Pd2CuIn (space group P4/mmm, no. 123), neutral B_i, 32-atom cell; AM05; DOS within ~0.4 eV of E_F 0.302 states/eV per atom
Y4ScSe4 (space group I4/m, no. 87), Lu_Y, 1 in 16; GGA-PBEsol; substitution energy E_sub 0.41 eV